DFT results

Mg4Mo2O9 (space group C2/c) was studied in r²SCAN+U, where its largest atomic moment equals 0.49 μB, its magnetisation equals 0.15 T and its lead of parallel spins over the best other order equals 0.6 meV per magnetic atom. RhPt4Cu2 (space group R-3m) was studied in r²SCAN (remark: the magnetic order is undecided), where its largest atomic moment equals 0.53 μB, its magnetisation equals 0.12 T, its size of the spin polarisation at Fermi level equals 9 % and its lead of parallel spins over the best other order equals 1 meV per magnetic atom.